Simulation summary

Formula  Symmetry  Method  Result  measured
AlAg  P-6m2  LDA (VWN)  average DOS within approximately ±0.2 eV of the Fermi level 0.264 states/eV per atom; average band velocity magnitude at E_F 9.808 10⁵ m/s  -
wurtzite InN  P63mc  DFT (LDA)  theoretical maximum gap around the Fermi energy 0.204 eV; theoretical HOMO-LUMO gap 0.000 eV  band gap = 0.7 eV (approximate)